Computed values

the reaction Ir(MeCp)(cod)* → Ir(cyclo[CCH2CH2CHCHCH2CH2CH])(MeCp)* + H* on Ir(111) precovered with 3.7 N per nm², 1.61 nm² cell, cod: 1,5-cyclooctadiene
functional: rev-vdW-DF2
remark: this method missed its lab check on clean surfaces' barriers; the clean surface's cell may differ in width; the clean surface's value is doubtful
coverage-induced shift of the transition-state energy from its clean-surface value, both relative to the gas phase: 0.30 eV

the reaction H2O* → OH* + H* on Ru(0001) precovered with 2.9 CH2CHCH2 per nm², 1.02 nm² cell
functional: r²SCAN+rVV10//rev-vdW-DF2
remark: the same calculation in rev-vdW-DF2 missed its lab check on clean surfaces' barriers; it binds differently on the clean surface
coverage-induced shift of the transition-state energy from its clean-surface value, both relative to the gas phase: -0.08 eV